First-principles data

amorphous Si3N4 with 4.3 NH2 and 4.3 NH per nm², etch step (*N)3Si(NH2) + HF(g) + H2O(g) → (*N)2SiF(NH2) + *NH + H2O(g) (HF breaking the Si-N back bond, with H2O as the proton's relay), at the Si that starts bonded to N at 1.72, N at 1.75, N at 1.77 and N at 1.77 Å, whose 1.77 Å bond breaks, 1.16 nm² cell / RPBE//r2SCAN+rVV10 (remark: r2SCAN+rVV10 missed its lab check on barriers; a lower path may exist; its edge-sharing tetrahedra may be unusually reactive; one patch of a glass that a learned potential made; one site of one small amorphous model; the surface is metastable, as it has a lower form) / activation energy from the adsorbed state 1.78 eV / transition state energy ETS referenced to the free reactants 1.11 eV / reverse barrier height measured from the adsorbed product state 1.77 eV
non-crystalline In–Ga–Zn oxide with [In]:[Ga]:[Zn] = 2:2:1, Ga atom (bonded to 4 O; to 5 O without the defect; 3.73 Å from the defect) at interstitial H (charge -1; as H on metal; nearest metals Ga at 1.6 Å, Ga at 2.4 Å, Zn at 2.5 Å, Zn at 3.0 Å and In at 3.5 Å) / r2SCAN (remark: such values missed their lab check; a learned potential made the glass; usually not the lowest form at this charge; includes a lasting rearrangement of the glass; the sign means little, as η is near 1) / ⁷¹Ga quadrupole coupling C_Q (eQV_zz/h) -14.2 MHz / EFG tensor asymmetry 0.92
TiN (100), bare, tricarbonyl(trimethylenemethane)ruthenium adsorbed on a full inhibitor layer of benzenethiol (bound by PhSH → C6H5S* + ½ H2; 2.8 per nm²), less one molecule per cell,, 1.78 nm² cell, gas at 10 Pa / transition-state theory on rev-vdW-DF2//r2SCAN+rVV10 (remark: not checked against measurements; its electronic state is in doubt; with estimated vibrations) / log10 of the equilibrium fractional coverage of the molecular (non-dissociated) precursor state at 250 °C, ignoring its reactions -6.7
amorphous In-Ga-Zn oxide (In:Ga:Zn = 3:1:2), In atom (bonded to 6 O; 3.26 Å from the defect) at interstitial H (charge -1; as H on metal; nearest metals Ga at 1.8 Å, In at 1.8 Å, Zn at 2.9 Å, In at 3.0 Å and In at 3.3 Å) / HSE06 on r2SCAN geometries (remark: such values missed their lab check, which had only other elements; a learned potential made the glass; usually not the lowest form at this charge; the sign means little, as η is near 1) / ¹¹⁵In quadrupolar coupling constant C_Q 354 MHz
anatase-type TiO2 with a clean exposed (101) plane, ordered monolayer of the sulfonic acid C6H6O3S (R-SO3H → RSO3* + H*, R = phenyl, H* on a surface anion) / r2SCAN+rVV10 on rev-vdW-DF2 geometries (remark: not checked against measurements; a small difference, which magnifies errors) / reaction energy ΔEr per molecule inserted into the monolayer (from 2.58 to 3.45 molecules/nm², negative if downhill) -1.8 eV / reaction energy ΔEr per molecule inserted into the monolayer (from 3.45 to 5.17 molecules/nm², negative if downhill) -0.8 eV
InGaZnO4 (P2/m), Hf on In's site next to a vacancy of O, with its cations ordered, on the In site with 6 O neighbours at a mean 2.19 Å and the O site with 1 Ga + 3 In neighbours at a mean 2.15 Å, net spin 0 μB at charge +3 and 1 μB at charge +2 / r2SCAN (remark: one charge is never the lowest (negative U); the pair isn't bound at some charges; from an extrapolated curve; such barriers missed their lab check, and real ones can be far lower) / electron capture barrier Eb (classical, CCD, initial charge state q = +3) 0.14 eV / electron capture barrier from Marcus theory (initial charge state +3) 0.16 eV / Eb (Marcus), hole capture, q = +2 0.19 eV
the reaction SiH3OH* → SiH3* + OH* on W(110) / rev-vdW-DF2 (remark: this method missed its lab check; it probably has a faster way to split) / activation barrier relative to the adsorbed reactant 0.54 eV / apparent activation energy relative to the gas-phase reactant -2.29 eV
non-crystalline In–Ga–Zn oxide with [In]:[Ga]:[Zn] = 1:3:6, O vacancy holding one H (charge 0; as H on metal; the missing O was bonded to 1 In, 2 Ga and 1 Zn; nearest metals Ga at 1.7 Å, Ga at 1.9 Å, Zn at 1.9 Å, In at 2.6 Å and Ga at 3.2 Å) / HSE06 on r2SCAN geometries (remark: not checked against measurements; a learned potential made the glass; this form is never the stable one in HSE06) / standard deviation σ of the entire In, Ga and H hyperfine pattern in ESR 69.3 mT / rms width of the whole ESR spectrum from In, Ga and H hyperfine coupling with the dominant nucleus omitted 43.2 mT / fractional spin participation ratio in a supercell of approximately 150 atoms 0.052
clean Si-Co-Si trilayer-terminated CoSi2(111), Cl atom (bonded to Si of the surface; one of 2 alike) of reacted WCl5 (split into Cl2W (on Co and Si), 2 × Cl (on Si) and Cl (on Co and Si)), coverage 0.91 per nm² / r2SCAN ΔSCF on r2SCAN+rVV10 geometries (remark: its lab check passed, but had no case like this; other products may be lower) / Cl 2p3/2 core-electron binding energy (CEBE) from EF on a scale anchored to one measured line 198.21 eV
bond-breaking attack by aqueous OH⁻, with N(CH3)4⁺ present, on the Si–C bond of the low-k SiOCH model cluster Si(OSiH3)3–CH3, 3 further explicit waters, etchant at 1 mol/L, its parts already together, associative path / LC-ωPBE-D3(BJ)/SMD//B3LYP-D4 (remark: this method missed its lab check) / effective activation Gibbs energy at 25 °C (maximum rise above the lowest preceding minimum, reactants included) 138.2 kJ mol⁻¹ / log10 k (Eyring, per bond, k in s⁻¹, 25 °C, 1 M preassociated etchant) -11.4
w-AlN, Hf-on-Al substitution (HfAl), with the pure elements as reservoirs / HSE06 (remark: a lower state may be missing; a hybrid suits this metal reservoir poorly; not checked against measurements) / formation energy (EF = Eg/2) 0.67 eV / energetically most favorable charge state, Fermi level halfway between VBM and CBM 1 e / defect formation energy ΔHD,q (q = +1, EF = EV) -2.13 eV / defect formation energy ΔHD,q (q = 0, EF = EV) 2.81 eV / defect formation energy ΔHD,q (q = -1, EF = EV) 8.37 eV
gaseous MoFCl4⁻, triplet, anion of: tetrachlorofluoromolybdenum / ωB97X-D3(BJ) / zero-point vibrational energy 0.194 eV / lowest harmonic frequency 80 cm-1 / largest harmonic wavenumber 677 cm-1
H2O2-induced oxidation in water of the Si–Ge linkage in a Si(OH)3–GeH3 cluster representing SiGe, 3 further explicit waters, etchant at 1 mol/L, an alternative to the lowest path found, multistep oxidation / r2SCAN-D4/SMD//B3LYP-D4 (remark: this method missed its lab check; ωB97M-V's barriers for Ge and SiGe are far above those from measured etch rates) / effective activation Gibbs energy at 25 °C (maximum rise above the lowest preceding minimum, reactants included) 58.1 kJ mol⁻¹
Ir (Fm-3m, cubic), Si on Ir's site at the coherent twin boundary on (111) / PBEsol on r2SCAN geometries (remark: not checked against measurements) / E_seg at the site nearest the fault plane, negative for binding -0.099 eV / segregation energy at the lowest-energy site near the fault (negative = bound) -0.103 eV
the gas-phase dissociation GaClI → GaCl + I / CCSD(T)//ωB97X-D3(BJ) (remark: not checked against measurements) / bond dissociation energy D_0 0.80 eV
the reaction SiClI* → SiI* + Cl* on Si-terminated TiSi(210) (axes b < c < a) / rev-vdW-DF2 (remark: not checked against measurements) / surface reaction energy ΔE, each adsorbate in its own cell 0.06 eV
Ge (Fd-3m) with P on 1.85% of the Ge sites (8.1×10²⁰ cm⁻³), periodic array of neutral dopants, at the undoped r2SCAN lattice, no spin-orbit coupling, conduction band edge taken at L / r2SCAN (remark: not checked against measurements) / electron Fermi energy (EF − Ec) from the unperturbed host band structure at the same carrier concentration 0.436 eV / density of states at EF with the host bands unperturbed and EF shifted to give the same electron concentration 5e+21 per eV per cm³
cubic BAs (F-43m, cubic), Ge-on-As substitution (GeAs), charge -1, no free-carrier scattering, 1e20 defects/cm³, 300 K, relaxation-time approximation / HSE06 (partly with r2SCAN force constants) + T-matrix and Boltzmann transport (remark: the same calculation in r2SCAN missed its lab check on dopants that give free carriers; the change in the bonds probably reaches beyond the atoms calculated) / phonon frequency at 50% cumulative lattice thermal conductivity 5.4 THz / phonon MFP at 50% thermal conductivity accumulation 610 nm
gas-phase reaction SiH2(NMe2)2 + NH3 → SiH(NH2)(NMe2)2 + H2 / transition-state theory on ωB97M-V//PBE0-D3(BJ) (remark: not checked against measurements; the barrier from the reactants' complex may be much higher) / base-10 logarithm of the per-molecule reaction rate in s⁻¹ at 200 °C and p(co-reactant) = 100 Pa -14.4 / base-10 logarithm of the per-molecule reaction rate in s⁻¹ at 300 °C and p(co-reactant) = 100 Pa -11.6 / base-10 logarithm of the per-molecule reaction rate in s⁻¹ at 400 °C and p(co-reactant) = 100 Pa -9.6
Pt(111) with 0.9 O per nm² on its terrace, etch step *Pt + *O → PtO(g) (the Pt is an adatom, and takes O from the terrace), 1.07 nm² cell / rev-vdW-DF2//r2SCAN+rVV10 (remark: not checked against measurements; its electronic state is in doubt) / activation energy Ea 0.50 eV
Ru(CH3C(CH)CHC(CH2)CH3)(EtCp) adsorbed on Ru(10-15) / optB88-vdW//rev-vdW-DF2 (remark: the same calculation in rev-vdW-DF2 missed its lab check) / formation energy relative to Ru(s), CH4(g) and H2(g) 9.21 eV
4H-SiC, Ti-on-C substitution (TiC), on the 2b site with 4 Si neighbours at a mean 1.88 Å / DD-RSH-CAM (remark: this method missed its lab check on levels) / luminescence band width at room temperature for capture of a hole by the defect with charge +1 0.40 eV
La,Ti-codoped polar orthorhombic (Pca2_1) HfO2 with La on 12.5% and Ti on 6.25% of the cation sites and compensating vacancies on 3.12% of the O sites, stress-free, one quasi-random Hf26La4Ti2O62 cell, single domain, axis 1 the long one and 3 along the polarization as counted from fluorite / HSE06 (remark: not checked against measurements; the polar phase is strongly distorted) / elastic stiffness coefficient c11 (Voigt notation) 232 GPa / elastic stiffness coefficient c22 (Voigt notation) 349 GPa / elastic stiffness coefficient c33 (Voigt notation) 332 GPa / elastic stiffness coefficient c23 (Voigt notation) 126 GPa / elastic stiffness coefficient c13 (Voigt notation) 64 GPa / elastic stiffness coefficient c12 (Voigt notation) 109 GPa
splitting of chemisorbed CH2CCHCCH2 into adsorbed CH2CCHCCH and a hydrogen adatom on Al-terminated θ-CuAl2(001) / rev-vdW-DF2 (remark: this method missed its lab check) / activation barrier relative to the adsorbed reactant 1.12 eV